Simulation summary

According to r²SCAN+D3(BJ), trigonal silicon(IV) selenide (P-3m1) has a calculated bandgap of 0.73 eV. As measured, SiSe2 (phase not stated) has a band gap of 2.4 eV.